With ωB97M-V/SMD//B3LYP-D4, we obtain for the second transition state in the aqueous cleavage of the Si-O bond of Si(OH)2-O in the ring Si(OH)2O(Si(OH)2O)3 (a cluster model of SiO2) by F⁻ (3 further explicit waters, etchant at 1 mol/L, associative path; at this point: Si-O breaks) a Si-O Wiberg bond order (bond to the leaving group) of 0.18, an intrinsic atomic orbital charge on the central Si of 1.96 e and an intrinsic atomic orbital charge on the leaving O of -1.07 e. With ωB97M-V/SMD//B3LYP-D4, we obtain for the first transition state in the aqueous cleavage of the Si-O bond of SiF-O at a corner of the cage Si4O6, whose other corners bear H (a cluster model of SiO2) by acid hydrolysis with H3O⁺ (3 further explicit waters, etchant at 1 mol/L, associative path; at this point: Si-O forms and H transfer) a Si-O Wiberg bond order (bond to the leaving group) of 0.69, an intrinsic atomic orbital charge on the central Si of 1.96 e, an intrinsic atomic orbital charge on the leaving O of -1.01 e and a Si-O Wiberg bond order (forming bond) of 0.19. With ωB97M-V/SMD//B3LYP-D4, we obtain for the first intermediate in the aqueous cleavage of the Si-O bond of Si(OH)3-OH by HF (2 further explicit waters, etchant at 1 mol/L, associative path; at this point: adduct) a Si-O Wiberg bond order (bond to the leaving group) of 0.61, an intrinsic atomic orbital charge on the central Si of 1.92 e, an intrinsic atomic orbital charge on the leaving O of -0.85 e and a Si-F Wiberg bond order (new bond) of 0.47. Calculations on the second transition state in the aqueous cleavage of the Si-O bond of SiF3-OGe(OH)3 (a cluster model of SiGe's oxide) by F⁻ (3 further explicit waters, etchant at 1 mol/L, associative path; at this point: Si-O forms) with ωB97M-V/SMD//B3LYP-D4 yield a Si-O Wiberg bond order (bond to the leaving group) of 0.64, an intrinsic atomic orbital charge on the central Si of 2.02 e, an intrinsic atomic orbital charge on the leaving O of -0.97 e and a Si-O Wiberg bond order (forming bond) of 0.08. Calculations on the first transition state in the aqueous cleavage of the Si-O bond of SiF3-OSO2OH (a cluster model of SiO2 in sulfuric acid) by HF (3 further explicit waters, etchant at 1 mol/L, associative path; at this point: Si-F forms and 2 H transfers) with ωB97M-V/SMD//B3LYP-D4 yield a Si-O Wiberg bond order (bond to the leaving group) of 0.71, an intrinsic atomic orbital charge on the central Si of 2.09 e, an intrinsic atomic orbital charge on the leaving O of -0.96 e and a Si-F Wiberg bond order (forming bond) of 0.19. With ωB97M-V/SMD//B3LYP-D4, we obtain for the second transition state in the aqueous cleavage of the Si-O bond of Si(OH)F2-OSiH3 (a cluster model of SiO2) by water (helped by ethylenediamine) (3 further explicit waters, etchant at 1 mol/L, associative path; at this point: Si-O breaks) a Si-O Wiberg bond order (bond to the leaving group) of 0.23, an intrinsic atomic orbital charge on the central Si of 1.94 e and an intrinsic atomic orbital charge on the leaving O of -1.05 e. Calculations on the first intermediate in the aqueous cleavage of the Si-O bond of Si(NH2)(OH)2-OSiH3 (a cluster model of silicon oxynitride) by HF (3 further explicit waters, etchant at 1 mol/L, associative path; at this point: adduct) with ωB97M-V/SMD//B3LYP-D4 yield a Si-O Wiberg bond order (bond to the leaving group) of 0.68, an intrinsic atomic orbital charge on the central Si of 1.91 e, an intrinsic atomic orbital charge on the leaving O of -1.03 e and a Si-F Wiberg bond order (new bond) of 0.51. Calculations on the first intermediate in the aqueous cleavage of the Si-O bond of Si(OH)F2-OSiH3 (a cluster model of SiO2) by HF2⁻ with NH4⁺ (3 further explicit waters, etchant at 1 mol/L, its parts already together, associative path; at this point: adduct) with ωB97M-V/SMD//B3LYP-D4 yield a Si-O Wiberg bond order (bond to the leaving group) of 0.66, an intrinsic atomic orbital charge on the central Si of 2.00 e and an intrinsic atomic orbital charge on the leaving O of -1.02 e. With ωB97M-V/SMD//B3LYP-D4, we obtain for the first intermediate in the aqueous cleavage of the Si-O bond of SiF3-OSiH3 (a cluster model of SiO2) by acid hydrolysis with H3O⁺ (3 further explicit waters, etchant at 1 mol/L, associative path; at this point: adduct) a Si-O Wiberg bond order (bond to the leaving group) of 0.71, an intrinsic atomic orbital charge on the central Si of 2.04 e and an intrinsic atomic orbital charge on the leaving O of -1.03 e. Calculations on the fourth transition state in the aqueous cleavage of the Si-O bond of Si(NH2)(OH)2-OSiH3 (a cluster model of silicon oxynitride) by water (helped by H3PO4) (3 further explicit waters, etchant at 1 mol/L, associative path; at this point: Si-O breaks) with ωB97M-V/SMD//B3LYP-D4 yield a Si-O Wiberg bond order (bond to the leaving group) of 0.20, an intrinsic atomic orbital charge on the central Si of 1.90 e and an intrinsic atomic orbital charge on the leaving O of -0.88 e. With ωB97M-V/SMD//B3LYP-D4, we obtain for the third transition state in the aqueous cleavage of the Si-O bond of Si(OH)2-O in the ring Si(OH)2O(Si(OH)2O) (a cluster model of strained SiO2) by water (3 further explicit waters, in pure water, associative path; at this point: Si-O breaks and H transfer) a Si-O Wiberg bond order (bond to the leaving group) of 0.35, an intrinsic atomic orbital charge on the central Si of 1.89 e and an intrinsic atomic orbital charge on the leaving O of -0.98 e. Calculations on the intermediate in the aqueous cleavage of the Si-O bond of Si(C(CH3)3)(OH)2-OSiH3 (a cluster model of a low-k film or a silane's monolayer) by F⁻ (3 further explicit waters, etchant at 1 mol/L, associative path; at this point: adduct) with ωB97M-V/SMD//B3LYP-D4 yield a Si-O Wiberg bond order (bond to the leaving group) of 0.53, an intrinsic atomic orbital charge on the central Si of 1.77 e, an intrinsic atomic orbital charge on the leaving O of -1.01 e and a Si-F Wiberg bond order (new bond) of 0.45. With ωB97M-V/SMD//B3LYP-D4, we obtain for the second transition state in the aqueous cleavage of the Si-O bond of SiH-O at a corner of the cage Si4O6, whose other corners bear H (a cluster model of hydrogen silsesquioxane) by water (3 further explicit waters, in pure water, associative path; at this point: 2 H transfers) a Si-O Wiberg bond order (bond to the leaving group) of 0.66, an intrinsic atomic orbital charge on the central Si of 1.58 e and an intrinsic atomic orbital charge on the leaving O of -1.01 e. Calculations on the fourth transition state in the aqueous cleavage of the Si-O bond of SiF3-OSi(OH)3 (a cluster model of SiO2) by HF (3 further explicit waters, etchant at 1 mol/L, associative path; at this point: Si-O breaks) with ωB97M-V/SMD//B3LYP-D4 yield a Si-O Wiberg bond order (bond to the leaving group) of 0.03, an intrinsic atomic orbital charge on the central Si of 2.07 e and an intrinsic atomic orbital charge on the leaving O of -0.90 e. Calculations on the first transition state (TS1) for H₂F₃⁻ attack on SiF₃-OSi(OH)₃ (a cluster representing SiO₂) leading to Si–O bond rupture in water (3 further explicit waters, etchant at 1 mol/L, associative path; at this point: Si-F forms) with ωB97M-V/SMD//B3LYP-D4 yield a Si-O Wiberg bond order (bond to the leaving group) of 0.78, an intrinsic atomic orbital charge on the central Si of 2.12 e, an intrinsic atomic orbital charge on the leaving O of -1.02 e and a Si-F Wiberg bond order (forming bond) of 0.10. Calculations on the second transition state (TS2) on the pathway in which H₂PO₄⁻ attacks Si(OH)₃-OSi(OH)₃ (a cluster representing SiO₂) in water and breaks its Si–O bond (3 further explicit waters, etchant at 1 mol/L, associative path; at this point: Si-O breaks and H transfer) with ωB97M-V/SMD//B3LYP-D4 yield a Si-O Wiberg bond order (bond to the leaving group) of 0.39, an intrinsic atomic orbital charge on the central Si of 1.89 e and an intrinsic atomic orbital charge on the leaving O of -0.92 e.